Task: estimate the HSE06 hybrid DFT result for the (100) surface of TiVC (titanium vanadium carbide) in I-4m2 (8.2 Å slab) (remark: doubtful: it includes the strain energy of another functional's geometry).
Answer: surface energy per unit area 2.14 J/m2

Q: What does GGA-PBEsol give for the (010) surface of La3Rh4Ga2 intermetallic in C2/m (8.4 Å slab)?
A: The surface energy per unit area is 1.30 J/m2.

Task: estimate the r²SCAN+SOC result for the (100) surface of Hf2Zn intermetallic in I4/mmm (8.0 Å slab) (remark: doubtful: it includes the strain energy of another functional's geometry).
Answer: surface energy per unit area 2.14 J/m2

Q: What does HSE06 hybrid DFT give for the (101) surface of Hf5Fe4Ga in P4/mmm (9.2 Å film) (remark: doubtful: it includes the strain energy of another functional's geometry)?
A: The surface energy per unit area is 1.89 J/m2.